ωB97X-D3(BJ) run on transition state of the gas-phase reaction Ru(tmm)(CO)2 + Si(OH)(NH2)3 → RuH(OSi(NH2)3)(tmm)(CO)2, triplet path; second reactant: a molecular model of a silanol on nitride; surface modeled: silicon nitride; tmm: trimethylenemethane finished: H-O distance (breaking bond) = 1.44 Å, H-O Mayer bond order (breaking bond) = 0.28, Ru-H distance (forming bond) = 1.71 Å, Ru-H Mayer bond order (forming bond) = 0.56, Ru-O distance (forming bond) = 2.16 Å, Ru-O Mayer bond order (forming bond) = 0.32
ωB97X-D3(BJ) run on the reactant complex of the gas-phase addition WO2Cl2 + H2O → WO(OH)2Cl2, singlet finished: H-O distance (bond that the reaction breaks) = 0.97 Å, H-O Mayer bond order (bond that the reaction breaks) = 0.96, W-O distance (bond that the reaction forms) = 2.39 Å, W-O Mayer bond order (bond that the reaction forms) = 0.25, H-O distance (bond that the reaction forms) = 3.57 Å, H-O Mayer bond order (bond that the reaction forms) = 0.00
ωB97X-D3(BJ) run on product complex of the gas-phase reaction Hf(CH3O)3Cp + Si(OH)(CH3)(OSiH3)2 → Hf(OSi(CH3)(OSiH3)2)(CH3O)2Cp + CH3OH, singlet; second reactant: a molecular model of a silanol beside a methyl; surface modeled: a low-k organosilicate finished: H-O distance (bond that the reaction forms) = 0.98 Å, H-O Mayer bond order (bond that the reaction forms) = 0.89
ωB97X-D3(BJ) run on product complex of the gas-phase protolysis Ir(acac)(CO)2 + HI → IrI(CO)2 + Hacac, singlet; Hacac: acetylacetone (enol), acac: acetylacetonate finished: H-O distance (bond that the reaction forms) = 0.99 Å, H-O Mayer bond order (bond that the reaction forms) = 0.91
ωB97X-D3(BJ) run on transition state of the gas-phase reaction RuO4 + Si(OH)(NH2)3 → RuO3(OSi(NH2)3)(OH), singlet path; second reactant: a molecular model of a silanol on nitride; surface modeled: silicon nitride finished: H-O distance (breaking bond) = 1.30 Å, H-O Mayer bond order (breaking bond) = 0.32, Ru-O distance (forming bond) = 2.15 Å, Ru-O Mayer bond order (forming bond) = 0.56, H-O distance (forming bond) = 1.13 Å, H-O Mayer bond order (forming bond) = 0.61
ωB97X-D3(BJ) run on RuO4 + CH3OH → RuO3(CH3O)(OH) addition transition state in the gas phase, singlet PES finished: H-O distance (breaking bond) = 1.31 Å, H-O Mayer bond order (breaking bond) = 0.34, Ru-O distance (forming bond) = 2.16 Å, Ru-O Mayer bond order (forming bond) = 0.58, H-O distance (forming bond) = 1.12 Å, H-O Mayer bond order (forming bond) = 0.61
ωB97X-D3(BJ) run on reactant complex of the gas-phase protolysis Ni(acac)2 + HCl → Ni(acac)Cl + Hacac, triplet; Hacac: acetylacetone (enol), acac: acetylacetonate finished: H-O distance (bond that the reaction forms) = 1.74 Å, H-O Mayer bond order (bond that the reaction forms) = 0.07
ωB97X-D3(BJ) run on transition state of the gas-phase silylation Cu(dmap)2 + SiH4 → Cu(SiH3)(dmap) + Hdmap, doublet path; Hdmap: 1-dimethylamino-2-propanol, dmap: 1-dimethylamino-2-propoxide finished: H-O distance (forming bond) = 1.16 Å, H-O Mayer bond order (forming bond) = 0.47
ωB97X-D3(BJ) run on the transition state of the gas-phase reaction CH3C(O)OH + SiCl(OSiH3)3 → HCl + Si(OSiH3)3(OC(O)(CH3)), singlet path; second reactant: a molecular model of a chloride; surface modeled: silica finished: H-O distance (breaking bond) = 1.01 Å, H-O Mayer bond order (breaking bond) = 0.83, Si-Cl distance (breaking bond) = 2.36 Å, Si-Cl Mayer bond order (breaking bond) = 0.67, H-Cl distance (forming bond) = 1.96 Å, H-Cl Mayer bond order (forming bond) = 0.20
ωB97X-D3(BJ) run on gas-phase reaction CH3CH2OH + cyclo[NHSiH2NHSiH2] → CH3CH2OSiH2NHSiH2NH2, second reactant: a molecular model of a silazane ring of two Si; surface modeled: silicon nitride finished: H-O distance (broken bond, in the product) = 4.09 Å, H-O Mayer bond order (broken bond, in the product) = 0.00, H-N distance (new bond in the product) = 1.01 Å, H-N Mayer bond order (new bond in the product) = 0.95, Si-O distance (new bond in the product) = 1.64 Å, Si-O Mayer bond order (new bond in the product) = 1.16
ωB97X-V run on transition state of the gas-phase reaction MoOF4 + HOSiH2OSiH2OH → Mo(OSiH2OSiH2OH)(OH)F4, singlet path; second reactant: a molecular model of a pair of neighbouring silanols; surface modeled: silica finished: H-O distance (breaking bond) = 1.31 Å, H-O Mayer bond order (breaking bond) = 0.31, Mo-O distance (forming bond) = 2.04 Å, Mo-O Mayer bond order (forming bond) = 0.69, H-O distance (forming bond) = 1.14 Å, H-O Mayer bond order (forming bond) = 0.57
ωB97X-D3(BJ) run on gas-phase reaction Ru(cymene) + Si(OH)4 → RuH(OSi(OH)3)(cymene), second reactant: a molecular model of a silanol, in a model with no Si-H; surface modeled: silica; cymene: p-cymene finished: H-O distance (reacting bond in the second reactant) = 0.96 Å, H-O Mayer bond order (reacting bond in the second reactant) = 0.94
ωB97X-D3(BJ) run on transition state for Si(CH3)3(OCH3) + Si(NH2)4 → Si(CH3)3(NHSi(NH2)3) + CH3OH in the gas phase, singlet path; second reactant: a molecular model of an amino group; surface modeled: silicon nitride finished: H-O distance (forming bond) = 1.46 Å, H-O Mayer bond order (forming bond) = 0.26
ωB97X-D3(BJ) run on the gas-phase reaction Ru(cymene) + Si(OH)(NH2)3 → RuH(OSi(NH2)3)(cymene), second reactant: a molecular model of a silanol on nitride; surface modeled: silicon nitride; cymene: p-cymene finished: H-O distance (reacting bond in the second reactant) = 0.96 Å, H-O Mayer bond order (reacting bond in the second reactant) = 0.94
ωB97X-D3(BJ) run on gas-phase reactant complex for MoO2Br2 + B(OH)(OSiH3)2 → MoO(OB(OSiH3)2)(OH)Br2, singlet; second reactant: a molecular model of boron's hydroxyl; surface modeled: silica finished: H-O distance (bond that the reaction breaks) = 0.97 Å, H-O Mayer bond order (bond that the reaction breaks) = 0.88, Mo-O distance (bond that the reaction forms) = 2.58 Å, Mo-O Mayer bond order (bond that the reaction forms) = 0.18, H-O distance (bond that the reaction forms) = 2.41 Å, H-O Mayer bond order (bond that the reaction forms) = 0.00
ωB97X-D3(BJ) run on gas-phase reaction H2O + Si(OCH3)(OSiH3)3 → Si(OH)(OSiH3)3 + CH3OH, second reactant: a molecular model of a methoxy group; surface modeled: silica finished: H-O distance (new bond in the first product) = 0.96 Å, H-O Mayer bond order (new bond in the first product) = 0.93, C-O distance (new bond in the second product) = 1.42 Å, C-O Mayer bond order (new bond in the second product) = 0.97, Hirshfeld charge on the C in the second product = -0.04 e
ωB97X-D3(BJ) run on encounter complex in the gas-phase formation of MoO(OC6H5)(OH)Cl2 from MoO2Cl2 and C6H5OH, singlet; second reactant: a molecular model of a phenolic hydroxyl; surface modeled: an oxidised carbon mask, or a resist finished: H-O distance (bond that the reaction breaks) = 0.97 Å, H-O Mayer bond order (bond that the reaction breaks) = 0.94, Mo-O distance (bond that the reaction forms) = 2.58 Å, Mo-O Mayer bond order (bond that the reaction forms) = 0.16, H-O distance (bond that the reaction forms) = 2.49 Å, H-O Mayer bond order (bond that the reaction forms) = 0.00
ωB97X-D3(BJ) run on the transition state of the gas-phase silylation Ir(acac)(CO)2 + SiHCl3 → Ir(SiCl3)(CO)2 + Hacac, singlet path, step 2 of 2; Hacac: acetylacetone (enol), acac: acetylacetonate finished: H-O distance (bond that the reaction forms) = 1.80 Å, H-O Mayer bond order (bond that the reaction forms) = 0.05
ωB97X-D3(BJ) run on gas-phase reaction H2O + cyclo[OSiH2OSiH2OSiH2OSiH2] → HOSiH2OSiH2OSiH2OSiH2OH, second reactant: a molecular model of a siloxane ring of four Si; surface modeled: silica finished: H-O distance (reacting bond in the first reactant) = 0.96 Å, H-O Mayer bond order (reacting bond in the first reactant) = 1.00, Si-O distance (reacting bond in the second reactant) = 1.63 Å, Si-O Mayer bond order (reacting bond in the second reactant) = 1.12, Hirshfeld charge on the Si at the reaction site in the second reactant = 0.5 e
ωB97X-D3(BJ) run on reactant complex of the gas-phase protolysis Cu(acac)2 + HCOOH → Cu(HCOO)(acac) + Hacac, doublet; Hacac: acetylacetone (enol), acac: acetylacetonate finished: H-O distance (bond that the reaction forms) = 1.72 Å, H-O Mayer bond order (bond that the reaction forms) = 0.09
ωB97X-V run on transition state of the gas-phase reaction MoOCl4 + SiH3OH → Mo(OSiH3)(OH)Cl4, singlet path; second reactant: a molecular model of a lone silanol, in its smallest model; surface modeled: silica finished: H-O distance (breaking bond) = 1.34 Å, H-O Mayer bond order (breaking bond) = 0.28, Mo-O distance (forming bond) = 2.07 Å, Mo-O Mayer bond order (forming bond) = 0.63, H-O distance (forming bond) = 1.12 Å, H-O Mayer bond order (forming bond) = 0.60
ωB97X-D3(BJ) run on reactant complex of the gas-phase reaction Mo(cyclo[CH2CHCHCHCHCHCH])(CO)2 + HOSiH2OSiH2OH → MoH(cyclo[CH2CHCHCHCHCHCH])(OSiH2OSiH2OH)(CO)2, singlet; second reactant: a molecular model of a pair of neighbouring silanols; surface modeled: silica finished: H-O distance (bond that the reaction breaks) = 0.96 Å, H-O Mayer bond order (bond that the reaction breaks) = 0.92, Mo-H distance (bond that the reaction forms) = 3.50 Å, Mo-H Mayer bond order (bond that the reaction forms) = 0.00, Mo-O distance (bond that the reaction forms) = 3.58 Å, Mo-O Mayer bond order (bond that the reaction forms) = 0.00
ωB97X-D3(BJ) run on the transition state of the gas-phase addition Ta((CH3)3CN)(N(CH3)2)3 + CH3OH → Ta((CH3)3CNH)(N(CH3)2)3(CH3O), singlet path finished: H-O distance (breaking bond) = 1.20 Å, H-O Mayer bond order (breaking bond) = 0.49, Ta-O distance (forming bond) = 2.33 Å, Ta-O Mayer bond order (forming bond) = 0.44, H-N distance (forming bond) = 1.32 Å, H-N Mayer bond order (forming bond) = 0.36
ωB97X-D3(BJ) run on the gas-phase reaction CH3C(O)OH + cyclo[CH2SiH2CH2SiH2] → CH3SiH2CH2SiH2OC(CH3)O, second reactant: a molecular model of a carbosilane ring of two Si; surface modeled: a low-k organosilicate finished: H-O distance (broken bond, in the product) = 4.74 Å, H-O Mayer bond order (broken bond, in the product) = 0.00, H-C distance (new bond in the product) = 1.10 Å, H-C Mayer bond order (new bond in the product) = 0.93, Si-O distance (new bond in the product) = 1.70 Å, Si-O Mayer bond order (new bond in the product) = 1.03